Simulation summary

At the HSE06 on r2SCAN+rVV10 geometries level, a free-standing (101) film of 7 cation layers cut from polar orthorhombic (Pca21) ZrO2 (polar axis c, bare) (remark: not checked against measurements; it may have no barrier to the lower form; only metastable; the k-mesh can miss a band edge) shows an EA (bulk band edge, positive polar face) of 1.21 eV and an electron affinity of the P− face measured from the bulk E_C of 2.77 eV.